With PBEsol on HSE06 geometries, we obtain for a vanadium interstitial defect in Si (charge state 0, total spin 5/2, approximate point group Td (-43m)) (remark: the ground state is unsure) a sum of Si atomic spin populations of 2.79 electrons and a sum of V atomic spin populations of 2.21 electrons.